ordered In0.25Al0.75P in P-43m, no. 215, niobium dopant on an aluminum site, alloy with an ordered atomic arrangement
functional: r2SCAN
shortest Nb–P separation, defect charge +2: 2.41 angstrom
niobium displacement from the lattice site in the +2 charge state: 0.02 angstrom
shortest Nb–P separation, defect charge +1: 2.45 angstrom
niobium displacement from the lattice site in the +1 charge state: 0.01 angstrom
shortest Nb–P separation, defect charge 0: 2.48 angstrom
niobium displacement from the lattice site in the 0 charge state: 0.01 angstrom